Calculations on inward diffusion of O at the Si-terminated NbSi2(10-12) surface (the most weakly bound atom of an adsorbed layer of 4.9 O atoms/nm² (5 per cell), with the others left on the surface, from its most stable site on the surface to that up to 2.15 Å deep) with BEEF-vdW on rescaled rev-vdW-DF2 geometries (remark: not checked against measurements; a lower route may have been missed; the saddle leads to a state with another adatom moved) yield an energy barrier for the entire pathway, neglecting zero-point vibrational energy of 1.99 eV. Calculations on the etch step (*Br)2(*O)2HfBr2 → the surface without it + HfBr4(g) (HfBr4 leaving; once the site has reacted with 4 HBr) on bare amorphous HfO2 surface (1.19 nm² slab cell) with rev-vdW-DF2//r2SCAN+rVV10 (remark: not checked against measurements; a lower path may exist; it's only for a move to another site; one patch of a glass that a learned potential made; other bonds change too; the saddle may be that of another motion) yield an overall barrier including desorption (largest rise from any state to a later one) of 2.16 eV.